DFT results

Task: estimate the vdW-DF3-opt1 result for Ca4Pd2Au (R-3m) (remark: doubtful: it includes the strain energy of another functional's geometry).
Answer: ΔE<sub>f</sub> -0.67 eV atom⁻¹

Task: estimate the MS-B86bl result for mitrofanovite Pt<sub>3</sub>Te<sub>4</sub>.
Answer: DOS within ~0.2 eV of E<sub>F</sub> 0.310 states/eV per atom

Q: What does optB88-vdW give for Mn2Fe4GeGa (Amm2)?
A: The DOS within ~0.4 eV of E<sub>F</sub> is 0.951 states/eV per atom, the spin polarization near E<sub>F</sub> is 1.45 % and the largest on-site spin moment is 1.872 μB.

Task: estimate the MACE-MPA-0 (machine-learned potential) result for Au substituting for Pt (site 3 of 5) in Pt7Cu5 (C2) (1 in 21).
Answer: ΔE<sub>sub</sub> 0.28 eV

Q: What does SevenNet-0 (machine-learned potential) give for substitutional Ru on the Co site in Zr<sub>3</sub>Co<sub>2</sub>PtAl<sub>3</sub> (P-62m) (1 in 6)?
A: The ΔE<sub>sub</sub> is -0.44 eV.

Task: estimate the r2SCAN+SOC result for Heusler ScPt<sub>2</sub>In(110) surface (11.5 Å film).
Answer: vacuum work function 4.18 eV

Q: What does LAK give for Y<sub>2</sub>IrNi<sub>3</sub> (R-3m)?
A: The DOS within ~0.4 eV of E<sub>F</sub> is 0.781 states/eV per atom.

Task: estimate the HSE result for Mg<sub>3</sub>PtPd<sub>2</sub>Zn<sub>3</sub> (P-62m).
Answer: DOS within ~0.4 eV of E<sub>F</sub> 0.287 states/eV per atom

Task: estimate the HSEsol result for Ge₃SSeTe(010) (Cm) (slab thickness = 7.9 Å).
Answer: computed band gap 1.15 eV

Q: What does HSE06+D3(BJ) give for neptunyl fluoride (R-3m)?
A: The largest on-site spin moment is 0.816 μB.

Q: What does r²SCAN give for substitutional Ru on the Zn site in beta-zinc molybdate (1 in 4)?
A: The unit cell dimension a is 4.647 Å, the lattice constant b is 5.717 Å, the c-axis lattice parameter is 4.903 Å, the average nearest-neighbor distance at the 6-coordinate dopant site is 2.037 Å and the relative change in volume per atom is -0.395 %.

Task: estimate the r²SCAN result for Sr3CaF8 (I4/mmm).
Answer: computed max. energy gap near E<sub>F</sub> 7.621 eV and computed gap between the highest occupied and lowest unoccupied levels 7.621 eV

Q: What does rVV10 give for a neutral As vacancy in Al4P3As (Pmm2) (32-atom cell, from the pure elements) (remark: doubtful: it includes the strain energy of another functional's geometry)?
A: The energy of formation is 3.48 eV.

Q: What does optB88-vdW give for Li substituting for Si in epsilon-FeSi (P213) (1 in 16) (remark: doubtful: the moment doesn't fit the electron count, so bands are partly filled on this k-mesh)?
A: The total spin magnetic moment of the cell is 3.276 μB and the largest on-site spin moment is 0.760 μB.

Q: What does r²SCAN give for Ga<sub>2</sub>Al<sub>2</sub>BAs<sub>5</sub> (R3m)?
A: The ΔE<sub>f</sub> is -0.32 eV atom⁻¹.

Task: estimate the HISS result for BaCo2B2 (I4/mmm).
Answer: DOS within ~0.4 eV of E<sub>F</sub> 0.211 states/eV per atom

Q: What does GGA-PBEsol give for the (010) surface of Ti5As2S (Pbam) (15.1 Å film)?
A: The computed band gap is 0.00 eV.

Task: estimate the r²SCAN result for a neutral Pt monovacancy (site 3 of 3) in Pt<sub>3</sub>In (C2/m) (32-atom cell).
Answer: average outward displacement of the defect's nearest neighbors -0.041 Å and largest displacement of a host atom 0.106 Å

Task: estimate the r²SCAN result for Ti<sub>5</sub>TaIn<sub>4</sub>(101) surface (P4/mmm) (11.7 Å film).
Answer: surface energy σ 1.73 J m⁻²

Task: estimate the DFT-LDA result for a neutral P monovacancy (site 3 of 4) in InAl<sub>2</sub>P<sub>3</sub> (R3) (48-atom cell).
Answer: total spin magnetic moment of the cell 1 μB and largest on-site spin moment 0.178 μB

Task: estimate the PET-OMAD-S (machine-learned potential) result for Rh3Sn (Pm-3m) (remark: without LO-TO splitting).
Answer: maximum zone-center phonon frequency (no LO-TO splitting) 222 1/cm

Task: estimate the GGA-PBEsol result for substitutional Te on the O site in wurtzite zinc oxide (P6<sub>3</sub>mc) (1 in 24).
Answer: ΔE<sub>sub</sub> 4.23 eV

Q: What does rVV10 give for a thin film exposing the (311) face of lithium oxide (about 14 Å thick)?
A: The IP is 4.39 eV.

Q: What does TM give for a sheet of InAlS3 (Cmc21) (1 layer)?
A: The IP is 6.95 eV.